Simulation summary

Q: What does r2SCAN give for Ba2MoO5 (Pna21)?
A: The frequency of the most intense IR-active phonon is 576 cm-1, the band strength A of the most intense IR absorption is 1115 km/mol, the IR intensity summed over all modes is 7770 km/mol and the highest infrared-active longitudinal optical mode frequency is 833 cm-1.

Task: estimate the r²SCAN + SOC result for holes in Ba2GeAs2 (P21/c) (remark: The undoped crystal's own electrons and holes change the coefficient by 10 μV/K or more up to 10¹⁸ per cm³ at 600 K and up to 10¹⁹ at 900 K, and the second set's often at heavier doping and lower temperature too. Those values, of which some even have their sign reversed, hang on the gap, and on giving electrons and holes the same relaxation time. r2SCAN usually makes a gap too narrow. HSE06 gives these bands a gap of 0.91 eV).
Answer: Seebeck coefficient (1e+18 cm⁻³ doping, 600 K) 529 μV K⁻¹, Seebeck coefficient (1e+19 cm⁻³ doping, 600 K) 404 μV K⁻¹, Seebeck coefficient (1e+20 cm⁻³ doping, 600 K) 222 μV K⁻¹ and Seebeck coefficient (1e+21 cm⁻³ doping, 600 K) 90 μV K⁻¹